Computed values

Formula	Theory	Remark	Formation energy (against CH4(g), NH3(g) and H2(g)) [eV]
CH3C(C)N adspecies on the Al termination of Al3Ta(110)	optB88-vdW//rev-vdW-DF2	the same calculation in rev-vdW-DF2 missed its lab check	2.78